CaLaAu in I4mm, tetragonal; r2SCAN; NN La–Au separation 3.16 Å; NN Ca–Au separation 3.17 Å
TbCrO3 in Pnma; r2SCAN+U; valence-band separation E_v1 − E_v2 within the VBM spin channel 0.00 eV